the TiSi(210) slab with one Rh atom substituted at the Si site 3.4 Å below its Si/Ti-terminated surface (axes b < c < a) was studied in rev-vdW-DF2, where its Rh z-coordinate relative to the top atoms of the clean slab (positive towards vacuum) equals -3.34 Å, its Rh off-centering distance equals 0.07 Å, its distance between Rh and the closest Si atom equals 2.39 Å, its distance between Rh and the closest Ti atom equals 2.50 Å, its net Bader charge of Rh equals -1.70 e and its largest shift in a host atom's position equals 0.08 Å.
Within rev-vdW-DF2, a substitutional Rh atom in the top layer of Ta(110) is found to have a Rh z-coordinate relative to the top atoms of the clean slab (positive towards vacuum) of -0.19 Å, a Rh off-centering distance of 0.19 Å, a distance between Rh and the closest Ta atom of 2.62 Å, a net Bader charge of Rh of -1.18 e and a largest shift in a host atom's position of 0.05 Å.